DFT results

| Formula | Space group | Theory | Result | experimental value |
|---|---|---|---|---|
| MnSeO$_4$ | Cmcm | HSE06 | sizes of the largest moments within atomic spheres (Mn) 4.23 μB | ordered moment = 4.76 μB (α, NiSO4 type, for Mn, 5 K, neutron diffraction) |
| SrRh(BO$_3$)$_2$ | R$\bar{3}$ | HSE06 | sizes of the largest moments within atomic spheres (Rh) 0.61 μB | - |